DFT results

| Compound | System | Method | Remark | ¹⁷O C_Q [MHz] |
|---|---|---|---|---|
| amorphous InGaZnO4 | O atom (bonded to 2 Ga and 1 Zn; 3.32 Å from the defect) at interstitial H (charge +1; as a hydroxyl; nearest metals Zn at 2.3 Å, In at 2.5 Å, Zn at 2.6 Å, Ga at 2.6 Å and Zn at 2.8 Å) | LAK on r2SCAN geometries | such values missed their lab check; a learned potential made the glass | 5.14 |